crystal & method & remark & result \\
\hline
film of cubic Ir(110) on cubic Ni3Ge(100) & r2SCAN+rVV10 & - & ideal work of separation 5.01 J m⁻²; shortest nearest-neighbor distance across the interface 2.32 angstrom; V_CPD 0.0972 eV \\
P213 RhSi(111) on P63mc ZnO(0001)B, fit 2 & r2SCAN+rVV10 & this method failed a lab check: work of separation & ideal work of separation 2.39 J m⁻² \\